Simulation summary

V_N–H complex near the pseudomorphic Al0.25Ga0.75N/GaN(0001) interface, 1.0 Å into the Al0.25Ga0.75N from interface 1, the Ga face, (0001), of GaN against Al0.25Ga0.75N; r²SCAN (remark: one site in one model; not checked against measurements); binding energy (positive if bound) relative to interstitial H 5.0 Å into the Al0.25Ga0.75N (Fermi level at the CBM of GaN): 1.80 eV
Mg on Ga's site with added H near the interface of Al2O3 on Al0.25Ga0.75N(0001), 3.5 Å from the Al2O3/Ga-face Al0.25Ga0.75N(0001) interface (interface 1), on the Al0.25Ga0.75N side; HSE06 (remark: one site in one model; its depth differs with its charge; not checked against measurements); H dissociation energy to an interstitial site 5.0 Å into Al0.25Ga0.75N, EF at EV of Al0.25Ga0.75N (positive if bound): 0.61 eV; binding energy (positive if bound) relative to interstitial H 5.0 Å into the Al0.25Ga0.75N, Fermi level at mid-gap of Al0.25Ga0.75N: 1.41 eV; ΔEb (positive if bound) with respect to H_i 5.0 Å deep in the Al0.25Ga0.75N, EF = E_CBM(Al0.25Ga0.75N): -0.22 eV